[Bi(NH3)5(H2O)3]³⁺ in aqueous solution, geometry: square antiprism, spin state: singlet / B3LYP-D4/C-PCM with 12 explicit outer waters / mean bond length from Bi to ammonia 2.513 Å / mean bond length from Bi to water 2.799 Å / number of hydrogen bonds donated to the outer waters 11 / number of hydrogen bonds accepted from the outer waters 3